Simulation summary

GGA-PBEsol run on Pd2GeSi (Pmn21), (100) surface, 5.2 Å film finished: near-Fermi-level density of states (DOS, window half-width ≈ 0.2 eV) = 0.379 states/eV per atom